LuCuAs2 [P4/nmm, #129], point defect Au_Cu, site fraction 1/8 / DFT (r2SCAN) / lattice constant a: 3.842 Å / lattice constant c: 9.818 Å / mean distance from the doped site to its 8 nearest neighbours: 2.686 Å / change in volume per atom: 1.275 %
gadolinium orthochromite (GdCrO3) [Pnma, #62], point defect N_O (4-fold site), site fraction 1/24 / DFT-PBEsol (remark: not the ground state) / lattice constant a: 5.518 Å / lattice constant b: 7.543 Å / lattice constant c: 5.262 Å / mean distance from the doped site to its 2 nearest neighbours: 1.853 Å / change in volume per atom: -0.272 %
YAuGa6 [P4/mmm, #123], point defect Li_Au, site fraction 1/4 / DFT (r2SCAN) / lattice constant a: 4.467 Å / lattice constant c: 7.575 Å / mean distance from the doped site to its 8 nearest neighbours: 2.542 Å / change in volume per atom: -1.095 %
ordered Fe3Sn0.5Si0.5 [P4/mmm, #123] / DFT-PBEsol / lattice constant a: 3.960 Å / lattice constant c: 5.991 Å
Hf2CrIn [P4/mmm] / DFT (r2SCAN) / lattice constant a: 3.323 Å / lattice constant c: 6.871 Å
MgCd4SeTe4 [Cm] / DFT (r2SCAN) / lattice constant a: 15.13 Å / lattice constant b: 4.569 Å / lattice constant c: 11.17 Å
SrBi2S4 [Cmcm, #63], point defect As_S (next to 4 Bi), dopant: As, 6.25% / hybrid DFT (HSE06) / lattice constant a: 4.059 Å / lattice constant b: 13.34 Å / lattice constant c: 13.73 Å / mean distance from the doped site to its 4 nearest neighbours: 2.915 Å / change in volume per atom: 1.464 %
YRh6Si4 [P-6m2, #187] / DFT (r2SCAN) / lattice constant a: 6.961 Å / lattice constant c: 3.767 Å
YInSe3 [R3m, #160], point defect I_Se (next to 1 In), site fraction 1/21 / r2SCAN+D3(BJ) / lattice constant a: 4.157 Å / lattice constant c: 29.47 Å / mean distance from the doped site to its nearest neighbour: 3.150 Å / change in volume per atom: 2.639 %
copper(I) dicyanamide (CuC2N3) [Cmcm, #63], point defect Sc_Cu, dopant: Sc, 25% / r2SCAN+D3(BJ) / lattice constant a: 3.317 Å / lattice constant b: 5.549 Å / lattice constant c: 15.48 Å / mean distance from the doped site to its 2 nearest neighbours: 2.151 Å / change in volume per atom: -8.104 %
Pb3CdTeSe3 [P4mm] / hybrid DFT (HSE06) / lattice constant a: 4.396 Å / lattice constant c: 12.12 Å / density: 7.788 g/cm³ / mean distance to the nearest neighbour: 2.925 Å / mean distance from Te to its 6 nearest neighbours: 3.114 Å
Ta4SiSe8 [F-43m], Bi substituting for Si, 1 in 4 / DFT (r2SCAN) / lattice constant a: 10.48 Å / mean distance from the doped site to its 4 nearest neighbours: 2.778 Å / change in volume per atom: 2.267 %
Ruddlesden–Popper NaLaTiO4, point defect S_O (5-fold site), dopant: S, 6.25% / hybrid DFT (HSE06) / lattice constant a: 3.816 Å / lattice constant c: 13.19 Å / mean distance from the doped site to its nearest neighbour: 2.683 Å / change in volume per atom: 4.325 %
Ni2AgSi, thin film exposing the (110) face, ≈8-Å-thick layer, indices in the ordered crystal's lattice basis / DFT-PBEsol / lattice constant a: 3.865 Å / lattice constant b: 6.487 Å / mean distance to the nearest neighbour: 2.386 Å / height between the outermost atoms: 5.968 Å
ordered In0.625Ga0.375Se0.625S0.375 [P3m1, #156], point defect Hg_Ga (site 2 of 3), dopant: Hg, 11.1% / r2SCAN+D3(BJ) / lattice constant a: 3.884 Å / lattice constant c: 32.52 Å / mean distance from the doped site to its 4 nearest neighbours: 2.694 Å / change in volume per atom: 0.263 %
HfSbTe4 [C2/m] / r2SCAN+D3(BJ) / lattice constant a: 15.12 Å / lattice constant b: 3.932 Å / lattice constant c: 7.373 Å / density: 7.002 g/cm³ / mean distance to the nearest neighbour: 2.905 Å / β of the conventional cell: 118.7 °
Co5Ni4Cu3 [Cm, #8] / DFT-PBEsol / lattice constant a: 9.170 Å / lattice constant b: 2.458 Å / lattice constant c: 11.71 Å / density: 9.383 g/cm³ / mean distance to the nearest neighbour: 2.427 Å / β of the conventional cell: 105.1 °
Sc4SiTe3 [I4/mmm], Se substituting for Te (site 1 of 2), 1 in 15 / DFT (r2SCAN) / lattice constant a: 5.743 Å / lattice constant c: 11.72 Å / mean distance from the doped site to its 6 nearest neighbours: 2.903 Å / change in volume per atom: -0.951 %
MgYAg6 [C2/m, #12], point defect Hf_Y, site fraction 1/4 / DFT (r2SCAN) / lattice constant a: 9.407 Å / lattice constant b: 4.170 Å / lattice constant c: 8.430 Å / mean distance from the doped site to its 12 nearest neighbours: 2.946 Å / change in volume per atom: -1.493 %
yttrium(II) oxide (YO) [R-3m, #166] / DFT (r2SCAN) / lattice constant a: 3.594 Å / lattice constant c: 19.38 Å
BeZn2S3 [Imm2, #44] / hybrid DFT (HSE06) / lattice constant a: 3.685 Å / lattice constant b: 11.08 Å / lattice constant c: 5.263 Å / density: 3.648 g/cm³ / mean distance to the nearest neighbour: 2.188 Å / shortest distance between two atoms: 2.100 Å
FePt2Ni [P4/mmm, #123], point defect Cd_Ni, dopant: Cd, 25% / DFT (r2SCAN) / lattice constant a: 3.912 Å / lattice constant c: 3.677 Å / mean distance from the doped site to its 12 nearest neighbours: 2.780 Å / change in volume per atom: 3.985 %
simple hexagonal graphite (carbon) / r2SCAN+rVV10 / lattice constant a: 2.457 Å / lattice constant c: 3.497 Å
Nb2WMoSe8 [P3m1], Bi substituting for Nb (site 1 of 2), 1 in 8 / r2SCAN+rVV10 / lattice constant a: 3.411 Å / lattice constant c: 26.05 Å / mean distance from the doped site to its 6 nearest neighbours: 2.789 Å / change in volume per atom: 1.915 %